Relaxed structures from a DFT study of these cases:
- C on O's site with added H near the interface of amorphous Al2O3 on amorphous InGaZnO4
- C on O's site near the interface of amorphous Al2O3 on amorphous InGaZnO4

They can include metastable forms and reference structures, such as a clean host or a free molecule. Learned potentials proposed many of the starting structures, and made any amorphous part.

A periodic cell (Al52CGa20HIn20O157Zn20, charge +5), relaxed in r2SCAN:
271
Lattice="11 0 0 0 11 0 0 0 25.6374" pbc="T T T"
Ga 8.398 3.705 0.099
O 0.401 10.161 0.162
O 7.549 9.566 0.273
In 2.53 3.782 0.368
Zn 3.645 0.564 0.744
O 5.781 7.179 0.744
O 9.153 5.321 0.831
Zn 7.012 0.369 0.866
Ga 5.653 5.203 1.001
In 3.639 7.581 1.012
In 9.463 9.306 1.003
In 0.114 6.118 1.089
O 5.831 3.234 1.212
O 1.465 7.812 1.165
Zn 10.901 2.636 1.328
O 3.786 5.335 1.279
O 9.015 2.691 1.583
O 3.237 2.238 1.729
O 3.406 9.85 1.723
Zn 1.453 9.787 1.825
O 0.93 4.205 1.992
Zn 8.023 6.296 1.96
O 0.708 1.059 2.301
O 8.864 10.795 2.425
O 8.885 7.907 2.555
O 6.154 0.629 2.685
Ga 5.939 2.46 2.815
O 6.438 5.575 2.771
Ga 2.194 1.804 3.135
O 3.922 7.364 3.147
Zn 3.721 5.322 3.218
Ga 10.43 0.181 3.304
O 0.216 6.489 3.296
Zn 9.026 2.932 3.446
O 0.327 9.569 3.435
In 4.07 9.575 3.662
Ga 0.756 4.652 3.774
O 4.559 3.553 3.852
Zn 1.991 7.287 3.942
O 7.218 2.937 4.078
Ga 9.791 7.455 4.092
In 7.453 10.533 4.051
O 3.14 0.5 4.205
In 6.174 6.994 4.303
O 5.967 9.087 4.318
O 1.546 2.967 4.374
O 10.091 4.15 4.534
O 2.3 5.458 4.576
H 3.805 0.97 4.735
O 9.928 1.288 4.662
C 4.239 3.269 5.063
O 8.238 6.683 5.053
O 2.706 8.724 5.096
Zn 0.847 9.343 5.278
O 8.878 9.692 5.422
O 4.834 2.249 5.593
Zn 0.16 2.518 5.675
O 10.706 7.742 5.711
Ga 6.73 2.472 5.77
O 7.159 0.709 5.926
O 5.079 6.61 6.064
In 8.986 4.789 6.152
In 2.573 4.096 6.305
In 9.544 0.368 6.583
O 7.139 3.938 6.834
In 8.724 8.096 6.841
In 3.87 8.164 6.822
O 0.674 10.577 6.758
O 1.639 2.275 7.028
O 9.616 2.645 7.031
Zn 2.565 0.623 7.096
O 0.681 4.705 7.053
Zn 0.328 6.538 7.192
O 4.124 10.313 7.19
Zn 5.641 5.293 7.383
O 9.248 6.177 7.666
O 1.816 7.742 7.679
In 6.396 10.737 7.687
O 4.092 4.172 7.787
O 6.971 8.698 7.777
Ga 0.839 9.319 8.118
O 8.464 0.267 8.356
O 6.072 1.834 8.445
O 10.146 8.75 8.516
In 8.106 2.453 8.582
In 0.291 3.252 8.638
Ga 4.407 2.641 8.716
O 4.281 8.227 8.936
O 3.385 1.111 8.988
O 6.216 5.814 9.216
Ga 3.883 10.114 9.19
O 10.971 1.234 9.297
Zn 8.296 5.513 9.316
O 1.998 9.864 9.429
O 9.285 3.876 9.591
Zn 2.363 7.413 9.573
In 6.35 8.129 9.723
O 5.681 10.363 9.732
Zn 1.663 0.74 10
O 1.704 3.911 10.025
Ga 10.015 7.869 10.181
O 0.539 6.867 10.347
O 8.289 7.166 10.347
In 9.529 0.181 10.361
O 4.576 3.393 10.44
Ga 4.934 5.223 10.481
Zn 6.113 1.118 10.584
O 7.965 1.63 10.589
O 3.446 6.362 10.703
Ga 2.872 3.085 11.267
O 9.873 9.358 11.267
O 2.24 1.431 11.664
In 1.12 5.294 11.66
In 9.146 2.928 11.758
O 3.434 9.325 11.783
O 5.956 8.499 11.945
Ga 4.304 7.507 11.99
O 5.576 5.931 12.083
O 5.214 1.19 12.236
Zn 7.626 6.395 12.17
O 10.154 0.963 12.282
O 10.989 3.583 12.302
O 8.198 4.627 12.448
Zn 4.931 10.322 12.526
O 2.818 4.311 12.592
Ga 0.898 1.226 12.907
Ga 9.867 9.034 13.097
O 8.362 7.874 13.272
Ga 2.289 9.081 13.261
O 0.557 8.258 13.385
Zn 4.376 4.9 13.496
O 3.286 7.325 13.469
O 7.879 2.165 13.649
O 0.4 5.61 13.624
Ga 6.001 2.001 13.654
Ga 6.736 8.502 13.832
O 1.518 10.732 13.796
O 5.919 3.807 13.966
Al 0.006 3.961 14.124
Al 7.75 4.092 14.08
O 6.247 10.239 14.087
O 0.634 2.267 14.379
Al 0.599 6.978 14.635
O 9.555 10.082 14.558
In 9.363 1.188 14.879
O 9.376 3.731 14.909
O 7.48 5.634 15.023
O 3.103 9.243 15.04
O 5.744 7.646 15.225
O 4.154 5.709 15.342
Al 3.64 7.522 15.302
O 5.37 1.492 15.35
O 10.198 7.299 15.627
Al 1.922 10.454 15.557
O 3.053 3.389 15.736
O 1.973 6.758 15.661
Al 6.208 10.977 15.706
Al 5.851 5.757 15.848
O 0.669 4.239 15.952
Al 2.448 5.044 16.032
Al 9.825 9.05 16.025
Al 1.375 2.495 16.078
Al 8.636 6.548 16.082
O 7.86 0.363 16.24
O 2.235 0.989 16.266
O 8.176 8.337 16.306
O 0.467 9.707 16.346
Al 4.609 2.804 16.358
O 10.527 1.9 16.626
Al 9.794 3.6 16.746
O 5.768 4.146 16.76
O 5.536 9.79 16.808
Al 6.53 8.276 16.942
O 8.959 5.185 17.203
O 8.088 2.845 17.298
O 3.95 7.688 17.251
O 6.714 6.439 17.363
Al 7.294 4.366 17.644
O 2.729 10.182 17.704
Al 7.926 1.183 17.812
O 2.467 5.235 17.795
Al 4.184 9.329 17.837
O 4.297 1.95 17.857
O 1.558 2.595 18.046
Al 2.65 1.057 18.106
Al 0.986 9.605 18.055
Al 2.736 6.887 18.301
O 6.499 0.558 18.649
Al 10.9 1.806 18.631
O 10.358 3.566 18.568
O 1.379 7.964 18.559
O 10.21 9.127 18.584
Al 1.212 4.306 18.702
O 6.785 8.536 18.718
O 0.88 0.22 18.849
O 9.327 0.858 18.829
O 0.196 5.737 19.16
Al 7.254 6.831 19.157
Al 9.484 5.068 19.326
O 8.99 6.853 19.343
Al 10.729 7.478 19.327
Al 5.104 1.544 19.396
O 7.495 4.771 19.357
O 4.576 9.37 19.624
Al 9.507 10.326 19.678
Al 6.419 9.999 19.778
O 3.388 0.899 19.852
O 3.525 6.744 19.878
O 2.088 4.186 20.288
O 5.923 2.862 20.396
O 5.995 6.437 20.355
O 0.528 1.924 20.52
O 8.025 10.153 20.541
Al 1.007 0.228 20.71
Al 4.857 7.789 20.698
Al 6.146 4.681 20.766
O 5.606 0.379 20.875
Al 3.832 10.507 20.935
Al 3.021 5.502 21.019
O 2.117 9.864 20.991
O 9.681 4.764 21.098
O 0.098 7.58 21.062
O 10.493 10.431 21.111
Al 1.452 3.031 21.451
O 6.182 8.795 21.481
Al 6.495 1.725 21.695
O 4.438 4.641 21.686
Al 0.111 5.82 21.809
Al 1.703 8.179 21.795
O 3.645 8.208 21.996
O 1.883 6.322 22.064
Al 7.615 9.521 22.128
O 8.179 2.193 22.166
Al 8.73 3.927 22.317
O 7.161 4.804 22.309
O 2.82 2.401 22.438
O 0.628 4.058 22.549
Al 10.555 10.086 22.827
O 3.998 10.876 22.776
O 0.99 0.464 22.886
Al 4.206 3.39 22.911
O 9.078 8.942 22.955
O 7.094 0.013 23.116
O 5.626 2.332 23.134
Al 2.653 0.845 23.282
O 0.787 8.832 23.308
O 10.238 6.014 23.367
Al 4.201 7.916 23.615
Al 8.365 1.255 23.702
Al 6.633 5.749 23.721
O 5.084 6.452 23.747
Al 5.43 10.795 23.826
Al 9.398 7.428 23.874
O 9.829 0.35 24.038
O 9.283 3.681 24.04
Al 0.01 4.251 24.145
O 7.678 7.114 24.286
O 5.413 9.093 24.291
Al 0.53 0.787 24.725
O 4.129 3.48 24.687
O 2.888 8.14 24.766
O 2.353 0.765 24.981
Al 5.747 2.614 25.047
Al 1.107 8.506 25.042
O 7.54 1.953 25.135
O 0.459 2.572 25.115
O 6.716 4.574 25.1
O 1.139 5.146 25.175
Al 6.621 8.225 25.238
O 5.296 0.781 25.326
O 10.319 7.815 25.373

A periodic cell (Al52CGa20HIn20O157Zn20, charge +7), relaxed in r2SCAN:
271
Lattice="11 0 0 0 11 0 0 0 25.6374" pbc="T T T"
Ga 8.505 3.61 0.133
O 0.346 10.192 0.12
O 7.59 9.579 0.207
Zn 3.594 0.612 0.52
In 2.686 3.922 0.474
Zn 6.997 0.359 0.709
O 9.271 5.232 0.867
O 6.02 7.309 0.932
In 3.728 7.55 0.861
Ga 5.765 5.122 1.017
In 0.216 6.091 1.047
In 9.428 9.244 1.007
O 1.534 7.853 1.148
O 5.841 3.144 1.161
O 3.952 5.444 1.21
O 3.313 9.948 1.426
Zn 0.027 2.652 1.464
O 9.116 2.641 1.655
O 3.363 2.114 1.822
Zn 1.435 9.976 1.754
O 1.11 4.213 2.02
O 5.871 0.373 2.403
O 0.864 1.006 2.386
Ga 5.258 2.148 2.526
O 8.867 10.673 2.494
Zn 8.543 5.509 2.587
O 8.861 7.697 2.639
O 6.432 5.403 2.776
O 4.3 7.853 2.895
In 6.519 7.547 3.071
O 0.581 6.562 3.216
In 4.368 9.982 3.16
Ga 10.427 0.266 3.273
Ga 2.369 1.767 3.373
Zn 2.487 7.304 3.425
O 0.323 9.553 3.449
Zn 8.857 2.879 3.548
Ga 10.374 7.878 3.737
Ga 1.282 4.736 3.8
Zn 4.77 4.837 3.88
O 7.088 2.164 3.951
In 7.387 0.064 4.088
O 4.448 2.754 4.078
O 9.055 4.676 4.239
O 3.001 5.509 4.168
O 2.986 0.187 4.32
O 5.995 9.385 4.324
O 1.477 2.951 4.4
O 9.796 1.373 4.565
Zn 1.64 9.759 5.04
O 6.981 7.087 5.145
O 2.83 8.253 5.167
Ga 5.9 2.63 5.294
O 10.217 7.936 5.527
O 5.828 4.443 5.563
O 0.73 5.182 5.595
In 7.807 5.16 5.781
O 8.275 10.32 5.857
Zn 3.927 0.561 6.017
In 5.106 8.213 5.998
O 5.832 1.002 6.098
Zn 0.78 3.261 6.134
In 2.511 6.27 6.155
In 8.372 8.257 6.374
In 9.978 0.662 6.51
Zn 10.594 6.295 6.6
O 0.643 10.384 6.558
O 2.752 1.955 6.88
O 4.348 6.559 6.968
O 4.362 9.986 7.096
C 3.183 3.105 7.258
O 2.438 4.113 7.263
O 8.824 6.297 7.291
O 10.648 2.504 7.383
Zn 5.464 5.041 7.493
O 1.135 7.227 7.509
O 6.654 8.61 7.502
O 7.372 4.019 7.634
In 6.745 10.74 7.617
O 4.417 3.195 7.707
Ga 0.576 9.03 7.783
O 8.627 0.687 8.072
H 2.703 0.941 8.475
O 9.935 8.897 8.627
Ga 3.638 9.707 8.732
In 7.914 2.464 8.854
Zn 8.25 5.347 8.993
O 6.103 1.285 9.054
O 1.906 9.268 9.086
O 3.306 0.691 9.205
O 6.05 5.828 9.203
Ga 4.576 2.123 9.318
Zn 1.938 7.101 9.264
In 0.125 2.787 9.384
In 6.569 7.972 9.563
O 0.205 0.729 9.813
O 4.613 8.661 9.804
O 7.282 9.934 9.806
O 9.262 3.736 9.875
In 9.35 10.723 9.927
Ga 9.938 7.812 10.218
O 8.311 6.902 10.262
O 3.269 6.391 10.41
O 0.413 6.808 10.434
O 4.267 3.481 10.461
Ga 4.804 5.316 10.471
O 1.303 3.932 10.567
O 8.191 1.353 10.723
Zn 1.756 10.902 10.651
Zn 6.535 0.312 10.931
O 9.886 9.287 11.359
Ga 2.694 3.159 11.524
Ga 3.937 7.961 11.499
O 2.222 1.455 11.847
O 2.901 9.736 11.781
In 1.521 5.835 11.916
In 8.975 2.779 11.952
O 5.576 6.022 11.968
O 5.297 1.123 12.141
Zn 7.576 6.273 12.112
O 5.415 8.706 12.322
O 8.341 4.599 12.602
O 2.906 4.469 12.724
Zn 4.576 10.443 12.806
O 10.172 1.353 12.876
O 2.791 7.343 12.856
Ga 9.609 8.925 13.135
Ga 0.982 1.278 13.189
O 8.062 7.868 13.187
Ga 1.976 9.044 13.284
Zn 4.546 5.113 13.418
O 0.308 8.177 13.465
Ga 5.915 2.012 13.639
O 0.233 5.502 13.577
O 7.77 2.179 13.769
Ga 6.472 8.551 13.837
O 5.892 3.834 13.931
O 1.349 10.706 13.988
Al 7.705 4.097 14.187
O 6.184 10.338 14.18
O 1 2.708 14.292
Al 10.97 4.087 14.521
O 9.437 9.969 14.614
Al 0.458 6.888 14.659
In 9.271 1.068 14.879
O 3.086 9.181 14.901
O 9.324 3.767 15.034
O 7.415 5.644 15.097
O 4.144 5.804 15.288
O 5.665 7.703 15.346
O 5.302 1.544 15.358
O 1.962 6.764 15.515
Al 3.641 7.577 15.464
O 10.125 7.187 15.721
Al 1.953 10.398 15.684
Al 6.151 0.041 15.776
O 3.062 3.455 15.832
Al 5.813 5.807 15.921
Al 2.49 5.103 16.045
Al 1.415 2.563 16.111
O 0.679 4.357 16.145
Al 9.806 8.978 16.076
O 2.214 1.019 16.245
Al 8.541 6.521 16.221
O 7.809 0.362 16.303
Al 4.588 2.831 16.402
O 8.164 8.319 16.411
O 0.456 9.624 16.372
O 10.523 1.924 16.481
O 5.708 4.192 16.806
Al 9.643 3.501 16.862
O 5.482 9.83 16.867
Al 6.518 8.336 16.998
O 8.866 5.129 17.306
O 3.87 7.722 17.304
O 7.985 2.811 17.379
O 6.682 6.471 17.425
O 2.687 10.164 17.587
Al 7.209 4.345 17.739
O 2.497 5.293 17.803
Al 7.891 1.148 17.877
O 4.272 1.938 17.874
Al 4.153 9.359 17.902
Al 2.615 1.064 18.104
O 1.525 2.601 18.056
Al 0.934 9.591 18.087
Al 2.705 6.907 18.393
O 10.297 3.507 18.603
Al 1.172 4.35 18.625
O 1.372 7.991 18.639
O 10.175 9.103 18.581
O 6.462 0.554 18.702
Al 10.914 1.8 18.736
O 9.345 0.832 18.813
O 6.735 8.559 18.774
O 0.9 0.211 18.86
O 0.119 5.752 18.984
Al 7.223 6.857 19.213
Al 9.447 5.075 19.323
Al 10.697 7.46 19.346
Al 5.058 1.547 19.423
O 7.448 4.772 19.43
O 8.95 6.866 19.392
O 4.53 9.378 19.659
Al 9.48 10.3 19.676
O 3.35 0.869 19.838
Al 6.386 10.018 19.836
O 3.518 6.748 19.925
O 2.005 4.248 20.268
O 5.861 2.883 20.395
O 5.978 6.459 20.411
O 0.512 1.904 20.527
O 8.007 10.176 20.555
Al 4.846 7.802 20.718
Al 0.995 0.203 20.764
Al 6.118 4.698 20.809
O 5.56 0.398 20.907
Al 2.994 5.504 21.05
O 2.105 9.823 20.996
Al 3.795 10.505 20.957
O 9.714 4.778 21.092
O 0.111 7.502 21.07
O 10.485 10.372 21.085
Al 1.428 3.048 21.423
O 6.161 8.834 21.503
Al 6.485 1.753 21.675
O 4.421 4.686 21.735
Al 1.698 8.151 21.82
Al 0.124 5.787 21.886
O 3.655 8.183 22.015
O 8.173 2.218 22.104
O 1.891 6.306 22.134
Al 7.622 9.528 22.143
Al 8.734 3.949 22.3
O 7.157 4.822 22.328
O 2.827 2.413 22.364
O 0.622 4.019 22.58
O 0.973 0.463 22.796
Al 10.534 10.062 22.808
O 3.951 10.872 22.784
Al 4.186 3.394 22.912
O 9.076 8.919 22.954
O 7.098 0.038 23.091
O 5.646 2.388 23.109
Al 2.611 0.883 23.231
O 0.766 8.825 23.309
O 10.247 5.982 23.419
Al 8.381 1.296 23.644
Al 4.238 7.932 23.614
Al 6.681 5.732 23.774
Al 5.429 10.795 23.763
Al 9.435 7.417 23.886
O 9.813 0.349 23.952
O 9.264 3.645 24.008
O 5.16 6.515 23.975
Al 0.018 4.151 24.195
O 7.725 7.101 24.278
O 5.44 9.11 24.296
Al 0.444 0.824 24.692
O 4.125 3.452 24.683
O 2.889 8.159 24.703
O 2.247 0.898 24.905
Al 5.787 2.635 24.996
Al 1.122 8.544 25.048
O 7.577 1.929 25.122
O 6.785 4.539 25.126
O 5.29 0.812 25.221
O 0.279 2.545 25.173
O 1.2 5.077 25.158
Al 6.676 8.213 25.2
O 10.352 7.802 25.401

A periodic cell (Al52CGa20HIn20O157Zn20, charge +7), relaxed in r2SCAN:
271
Lattice="11 0 0 0 11 0 0 0 25.6374" pbc="T T T"
Ga 8.504 3.568 0.115
O 7.606 9.552 0.193
O 0.349 10.153 0.157
In 2.718 3.867 0.501
Zn 3.641 0.535 0.566
Zn 7.014 0.316 0.82
In 3.834 7.456 0.841
O 9.233 5.198 0.857
O 6.062 7.237 0.905
Ga 5.822 5.068 1.036
In 0.18 6.029 0.997
In 9.425 9.252 1.032
O 5.866 3.089 1.185
O 1.619 7.693 1.212
O 4.004 5.355 1.263
Zn 0.026 2.652 1.425
O 3.246 9.923 1.525
O 9.121 2.612 1.651
O 3.332 2.107 1.799
Zn 1.406 10.188 1.786
O 1.089 4.175 2.068
O 0.825 1.057 2.441
O 5.731 0.313 2.467
O 8.68 10.778 2.452
Ga 5.245 2.126 2.563
Zn 8.542 5.537 2.581
O 8.728 7.743 2.624
O 6.449 5.392 2.798
O 4.354 7.755 2.88
O 0.291 6.51 3.148
Zn 2.288 7.351 3.123
In 6.51 7.546 3.096
Ga 10.259 0.349 3.189
O 0.099 9.599 3.307
In 4.184 9.836 3.331
Ga 2.44 1.813 3.413
Zn 8.697 2.925 3.492
Ga 10.224 7.907 3.73
Ga 1.092 4.846 3.792
Zn 4.659 4.93 3.8
O 6.944 2.204 3.916
O 2.848 5.567 4.037
In 7.183 0.074 4.142
O 4.285 2.773 4.063
O 9.04 4.675 4.23
O 2.886 0.232 4.372
H 0.341 2.414 4.357
O 1.229 2.887 4.442
O 5.915 9.359 4.389
O 9.934 1.567 4.519
O 2.567 8.37 4.787
Zn 1.393 9.836 4.958
O 7.1 7.167 5.196
Ga 5.769 2.693 5.308
O 5.766 4.513 5.484
O 10.26 8.003 5.516
O 0.734 5.266 5.601
In 7.801 5.215 5.775
O 8.297 10.409 5.8
O 5.791 1.013 6.029
In 2.498 6.53 5.95
Zn 3.837 0.556 6.105
In 5.345 8.23 6.128
Zn 0.874 3.492 6.377
In 9.943 0.787 6.482
In 8.515 8.368 6.533
O 0.575 10.482 6.54
O 2.761 2.115 6.713
Zn 10.642 6.39 6.669
O 4.327 6.621 6.818
O 4.384 9.965 7.068
C 3.24 3.19 7.202
O 2.534 4.234 7.3
O 8.871 6.328 7.302
O 10.621 2.599 7.394
O 1.205 7.365 7.438
Zn 5.416 5.089 7.454
O 4.476 3.203 7.642
O 7.348 4.076 7.563
O 6.776 8.7 7.612
In 6.721 10.835 7.65
Ga 0.609 9.161 7.804
O 8.621 0.747 8.061
O 9.918 8.923 8.554
In 7.92 2.554 8.831
Ga 3.654 9.889 8.757
O 6.129 1.406 9.015
Zn 8.195 5.418 8.97
O 6.029 5.896 9.146
O 1.917 9.326 9.095
Zn 2.003 7.192 9.211
O 3.389 0.657 9.278
Ga 4.496 2.078 9.286
In 0.105 2.81 9.418
In 6.547 8.072 9.726
O 4.556 8.647 9.718
O 0.175 0.769 9.824
O 9.245 3.819 9.86
O 7.263 10.037 9.854
In 9.336 10.778 9.944
Ga 9.951 7.831 10.17
O 8.305 6.952 10.259
O 4.243 3.5 10.392
Ga 4.811 5.324 10.43
O 3.271 6.4 10.387
O 0.439 6.842 10.35
Zn 1.875 0.049 10.537
O 1.28 3.951 10.601
O 8.205 1.434 10.703
Zn 6.523 0.459 10.914
O 9.875 9.292 11.318
Ga 3.898 8.019 11.438
Ga 2.717 3.183 11.508
O 2.949 9.775 11.79
O 2.231 1.49 11.858
In 1.53 5.849 11.862
O 5.635 5.947 11.934
In 9.003 2.808 11.959
Zn 7.606 6.255 12.1
O 5.295 1.176 12.164
O 5.487 8.661 12.191
O 8.389 4.612 12.632
O 2.924 4.495 12.71
Zn 4.62 10.446 12.738
O 2.795 7.366 12.814
O 10.179 1.357 12.872
Ga 9.617 8.92 13.095
Ga 0.992 1.272 13.18
O 8.075 7.857 13.172
Ga 1.992 9.065 13.267
Zn 4.57 5.118 13.394
O 0.319 8.179 13.433
O 0.262 5.487 13.55
Ga 5.921 2.04 13.659
O 7.78 2.185 13.771
Ga 6.461 8.517 13.785
O 5.913 3.854 13.97
O 1.349 10.703 13.995
O 6.141 10.296 14.149
Al 7.732 4.094 14.202
O 1.01 2.69 14.302
Al 10.995 4.082 14.513
Al 0.48 6.88 14.618
O 9.44 9.965 14.576
In 9.284 1.069 14.873
O 3.076 9.157 14.909
O 9.351 3.752 15.04
O 7.442 5.634 15.111
O 4.156 5.788 15.29
O 5.681 7.685 15.323
O 5.313 1.529 15.364
O 1.97 6.741 15.5
Al 3.646 7.558 15.465
Al 6.149 0.009 15.748
O 10.14 7.172 15.678
Al 1.953 10.378 15.687
O 3.075 3.435 15.844
Al 5.829 5.781 15.915
Al 2.499 5.085 16.043
Al 9.817 8.96 16.015
Al 1.428 2.542 16.115
O 0.687 4.337 16.15
Al 8.57 6.506 16.223
O 7.807 0.341 16.281
O 2.225 0.995 16.256
Al 4.601 2.812 16.415
O 8.194 8.304 16.42
O 0.447 9.61 16.382
O 10.538 1.9 16.495
O 5.724 4.172 16.818
Al 9.675 3.49 16.865
O 5.495 9.807 16.862
Al 6.54 8.317 16.99
O 8.892 5.116 17.314
O 3.883 7.698 17.305
O 8.011 2.789 17.372
O 6.697 6.457 17.423
O 2.694 10.135 17.595
Al 7.234 4.322 17.737
O 2.5 5.275 17.804
Al 7.905 1.12 17.861
O 4.286 1.913 17.883
Al 4.166 9.336 17.902
Al 2.627 1.036 18.11
O 1.538 2.577 18.065
Al 0.934 9.56 18.096
Al 2.723 6.884 18.401
O 10.315 3.487 18.616
Al 1.193 4.324 18.643
O 10.204 9.077 18.64
O 6.484 0.527 18.708
Al 10.926 1.774 18.735
O 1.387 7.961 18.652
O 9.354 0.806 18.814
O 6.753 8.538 18.773
O 0.913 0.184 18.871
O 0.144 5.722 19.048
Al 7.239 6.836 19.211
Al 9.462 5.048 19.348
Al 5.076 1.515 19.427
O 7.468 4.737 19.433
O 8.965 6.837 19.412
Al 10.713 7.439 19.38
O 4.544 9.347 19.664
Al 9.496 10.285 19.698
O 3.366 0.839 19.848
Al 6.405 9.99 19.838
O 3.538 6.715 19.932
O 2.05 4.203 20.271
O 5.879 2.846 20.408
O 5.996 6.425 20.411
O 0.53 1.876 20.538
O 8.022 10.144 20.571
Al 4.862 7.769 20.722
Al 1.013 0.176 20.768
Al 6.137 4.664 20.809
O 5.575 0.36 20.913
O 2.12 9.8 21.026
Al 3.815 10.476 20.968
O 9.716 4.755 21.125
Al 3.02 5.469 21.056
O 0.122 7.487 21.109
O 10.498 10.362 21.114
Al 1.465 3.009 21.426
O 6.179 8.789 21.512
Al 6.499 1.711 21.683
O 4.442 4.646 21.748
Al 1.718 8.121 21.847
Al 0.146 5.757 21.898
O 3.67 8.151 22.026
O 8.187 2.163 22.128
O 1.914 6.274 22.137
Al 7.643 9.475 22.15
Al 8.737 3.894 22.308
O 7.164 4.773 22.336
O 2.848 2.367 22.387
O 0.654 3.989 22.571
O 0.995 0.433 22.832
Al 10.559 10.016 22.826
O 3.98 10.831 22.805
Al 4.212 3.35 22.925
O 9.102 8.874 22.968
O 5.659 2.325 23.126
O 7.117 10.977 23.105
Al 2.641 0.838 23.263
O 0.798 8.792 23.361
O 10.319 5.959 23.464
Al 4.256 7.901 23.622
Al 8.384 1.22 23.662
Al 6.689 5.69 23.778
Al 5.456 10.752 23.79
Al 9.473 7.382 23.91
O 9.829 0.294 23.976
O 9.287 3.632 24.01
O 5.166 6.473 23.982
Al 0.047 4.109 24.18
O 7.755 7.051 24.272
O 5.461 9.063 24.31
Al 0.468 0.783 24.679
O 4.148 3.403 24.696
O 2.924 8.134 24.746
O 2.274 0.82 24.944
Al 5.804 2.578 25.014
O 7.595 1.882 25.134
O 6.791 4.484 25.123
Al 1.165 8.514 25.11
O 0.297 2.497 25.156
O 1.232 4.996 25.178
Al 6.713 8.171 25.197
O 5.32 0.756 25.26
O 10.384 7.777 25.451
